First-principles data

[HSE06+BSE] V2WO8 (Cm, monoclinic): electron–hole binding energy of the lowest direct excitonic state = 0.635 eV
[HSE06+BSE] BaSnF6 (R-3m), on the lattice of BaIrF6: electron–hole binding energy of the lowest direct excitonic state = 2.070 eV, lowest bright exciton energy = 6.265 eV, RI at 589 nm (incl. excitons) = 1.595
[HSE06+BSE] Mg2Hf2GeO8 (C2, monoclinic): electron–hole binding energy of the lowest direct excitonic state = 0.817 eV, lowest bright exciton energy = 4.748 eV, RI at 589 nm (incl. excitons) = 1.992
[G0W0+BSE] calcium selenate (I4_1/amd, tetragonal): electron–hole binding energy of the lowest direct excitonic state = 1.789 eV, RI at 589 nm (incl. excitons) = 1.693
[HSE06+BSE] Na2HOCl (P21/m): electron–hole binding energy of the lowest direct excitonic state = 1.169 eV, lowest bright exciton energy = 4.478 eV, RI at 589 nm (incl. excitons) = 1.717
[G0W0+BSE] wurtzite beryllium sulfide (P6_3mc, hexagonal): electron–hole binding energy of the lowest direct excitonic state = 0.512 eV, RI at 589 nm (incl. excitons) = 2.339
[G0W0+BSE] scandium niobate (C2/m, monoclinic): electron–hole binding energy of the lowest direct excitonic state = 0.778 eV, lowest bright exciton energy = 4.820 eV, RI at 589 nm (incl. excitons) = 2.141
[HSE06+BSE] boron phosphate (F-43m, cubic): electron–hole binding energy of the lowest direct excitonic state = 1.251 eV, RI at 589 nm (incl. excitons) = 1.523 [experiment: BPO4 (quartz type, P3121): refractive index = 1.642 (at 589 nm)]
[HSE06+BSE] CsC (Immm, orthorhombic): electron–hole binding energy of the lowest direct excitonic state = 1.378 eV, lowest bright exciton energy = 3.326 eV, RI at 589 nm (incl. excitons) = 1.860
[HSE06+BSE] BaCa2SrTaNbO9 (P3m1): electron–hole binding energy of the lowest direct excitonic state = 0.795 eV, RI at 589 nm (incl. excitons) = 2.060
[HSE06+BSE] SnGeTi2O6 (Pm, monoclinic): electron–hole binding energy of the lowest direct excitonic state = 0.638 eV, lowest bright exciton energy = 2.884 eV, RI at 589 nm (incl. excitons) = 2.483
[HSE06+BSE] Ag2TlBiCl6 (R3, rhombohedral): electron–hole binding energy of the lowest direct excitonic state = 0.662 eV, lowest bright exciton energy = 3.208 eV, RI at 589 nm (incl. excitons) = 2.242
[HSE06+BSE] M-yttrium tantalate (C2/c, monoclinic): electron–hole binding energy of the lowest direct excitonic state = 0.867 eV, lowest bright exciton energy = 5.319 eV, RI at 589 nm (incl. excitons) = 2.159
[HSE06+BSE] H3SI (R3m, rhombohedral): electron–hole binding energy of the lowest direct excitonic state = 0.539 eV, lowest bright exciton energy = 4.346 eV, RI at 589 nm (incl. excitons) = 2.353
[HSE06+BSE] ilmenite-type NaNbO3 (R-3): electron–hole binding energy of the lowest direct excitonic state = 1.266 eV, lowest bright exciton energy = 4.564 eV, RI at 589 nm (incl. excitons) = 2.118
[HSE06+BSE] SrMg2Si2O7 (Imm2): electron–hole binding energy of the lowest direct excitonic state = 0.661 eV, lowest bright exciton energy = 5.567 eV, RI at 589 nm (incl. excitons) = 1.750